DFT results

We ran r2SCAN on Er2Ni2Al (Immm) and found that its K_0 is 102 GPa.